Crystal  Space group  Theory  Result
Y2CoAgC  P4/mmm  r2SCAN  mean Bader basin volume (Y) 15.6 Å³; mean Bader basin volume (Co) 17.6 Å³; mean Bader basin volume (Ag) 28.9 Å³; mean Bader basin volume (C) 13.9 Å³
Y2Hf4Al3N3  C2/c  r2SCAN  mean Bader basin volume (Y) 15.6 Å³; mean Bader basin volume (Hf) 14.8 Å³; mean Bader basin volume (Al) 23.9 Å³; mean Bader basin volume (N) 12.8 Å³